Simulation summary

Q: What does GGA-PBEsol give for substitutional Ag on the W site at the 1/2⟨111⟩ screw dislocation in tungsten (#229) (Burgers vector b = 1/2⟨111⟩, ξ = ⟨111⟩, linear defect density of 1 per 8.2 Å)?
A: The distance from Ag to its nearest atom (at the core) is 2.7 Å, the Löwdin charge of Ag (at the core) is 0.60 e, the distance of its best site from the core's centre is 1.5 Å and the excess Voronoi volume of its best site in the clean core is 3.4 %.

Q: What does rev-vdW-DF2//r2SCAN+rVV10 give for the reaction Ru(EtCp)2 → Ru(EtCp)* + EtCp* (Ru(EtCp)2 = bis(ethylcyclopentadienyl)ruthenium) on amorphous HfO2 with 6.7 OH per nm² (1.19 nm² cell) (remark: r2SCAN+rVV10 missed its lab check on barriers; one patch of a glass that a learned potential made; the saddle may be that of another motion)?
A: The transition-state energy (relative to the separated reactants) is 2.15 eV.

Q: What does RPBE on r2SCAN+rVV10 geometries give for a lone W atom on free-standing graphene with a divacancy edge-decorated by one H per rim atom (4 rim atoms) (remark: the same calculation in r2SCAN+rVV10 missed its lab check; a lower state that displaces an atom of the sheet isn't counted)?
A: The binding energy (at its deepest site, against the free atom, positive if bound) is 0.32 eV and the energy relative to an adatom on the pristine sheet (at its deepest site) is -0.27 eV.

Task: estimate the r2SCAN on r2SCAN+rVV10 geometries result for Mg dopant on the Al sublattice at the (21-30)-plane 180° domain wall in wurtzite AlN (inversion domain boundary (IDB*) stepping via migration of its kinks, kink spacing 2½ cells, -2% biaxial strain normal to the polar axis, q = -1, 81 Å² of wall per defect) (remark: not checked against measurements; a deeper place may be missing; uncorrected for its images' field, which can attract the wall).
Answer: binding energy to the wall (positive if they attract) 0.050 eV

Q: What does optB86b-vdW give for an antiparallel bilayer of GaSe in AbbA AccA stacking (site order: bottom to top, uppercase = anion) (remark: not checked against measurements; sensitive to the choice of valence shells)?
A: The energy relative to AbbA BaaB stacking is 68.29 meV per unit cell and the interlayer spacing between the facing atomic planes is 3.867 Å.

Task: estimate the PBEsol on HSE06 geometries result for a substitutional Cd atom (CdSi) in silicon (charge -1, spin 1/2, about Cs symmetry, nucleus: Si with 4 Si at 2.36 Å, 3.72 Å from the atom with the most spin, mean of 2 alike) (remark: sensitive to the k-mesh; the isotropic part lacks core polarization).
Answer: isotropic ²⁹Si hyperfine coupling a -18.2 MHz and axial ²⁹Si hyperfine coupling b (A∥ = a + 2b) -4.27 MHz

Q: What does PBE0-D3(BJ) give for the gas-phase reaction Te(OMe)2 + NH3 → Te(NH2)(OMe) + MeOH?
A: The magnitude of the transition state's imaginary frequency is 248 cm-1, the N-H distance in the transition state (breaking bond) is 1.485 Å, the Te-O distance in the transition state (breaking bond) is 2.234 Å, the O-H distance in the transition state (forming bond) is 1.060 Å and the Te-N distance in the transition state (forming bond) is 2.214 Å.

Task: estimate the RPBE//rev-vdW-DF2 result for bond scission in SiH₂CH₃* yielding SiHCH₃* + H* on hexagonal MoSi₂(10-11) terminated by Si atoms.
Answer: activation barrier from the adsorbed reactant 0.28 eV